Calculated properties

Crystal; System; Method; Remark; Transition level above valence band of orthorhombic HfO2 (+2/+1) [eV]
V_O + H near the interface of o-HfO2(100) on amorphous SiO2; 0.7 Å deep in the o-phase HfO2, relative to interface 1; HISS; "one site in one model; a metastable level in HSE06; the passivant doesn't stay bonded at the defect; its depth differs with its charge; the same calculation in HSE06 missed its lab check"; 2.37